compound & symmetry & theory & heat of formation [eV atom⁻¹] \\
\hline
TaTiZrBaN$_{4}$ & R3m & r2SCAN & -1.4 \\
Ba$_{27}$O$_{28}$ & I4/mmm & r2SCAN & -2.7 \\
Ta$_{10}$Te$_{5}$Se$_{13}$ & Cm & r²SCAN+rVV10 & -0.7 \\
PtGeSe & P2$_{1}$3 & r2SCAN & -0.6 \\